DFT results

With r2SCAN+D3(BJ), we obtain for ZrSn3S4Se4 (P3m1) a mean electron effective mass of 0.49 m_e.
Calculations on Li2RbPSe2S2 (Fmm2) with vdW-DF-C09 yield a mean electron effective mass of 0.57 m_e.
Calculations on SnTaNbS5O (Cm) with r²SCAN (remark: doubtful: the gap is so narrow that the bands may be inverted) yield a mean electron effective mass of 1.21 m_e.
Calculations on BeLi2SiTe4 (I-4) with r²SCAN yield a mean electron effective mass of 0.62 m_e.
With HSEsol, we obtain for Hg2Ge2P3As (C2) a mean electron effective mass of 0.05 m_e.
With GGA-PBEsol, we obtain for LiInO2 (I-42d) a mean electron effective mass of 0.31 m_e.
With r²SCAN, we obtain for ordered AlAs0.8Sb0.2 (I-4) (remark: doubtful) a mean electron effective mass of 0.32 m_e.
Calculations on MgCu2SiS2Se2 (Fmm2) with DFT-LDA yield a mean electron effective mass of 0.19 m_e.
Calculations on Cs2K2OI2 (I4/mmm) with HLE16 yield a mean electron effective mass of 0.47 m_e.
With r²SCAN, we obtain for MgBeCd4Se2Te4 (C2) a mean electron effective mass of 0.13 m_e.
Calculations on TiP2O6F2 (P-3) with r2SCAN+D3(BJ) (remark: doubtful) yield a mean electron effective mass of 2.51 m_e.
With DFT-LDA, we obtain for SrCaPb2TeSeS2 (Pm) a mean electron effective mass of 0.22 m_e.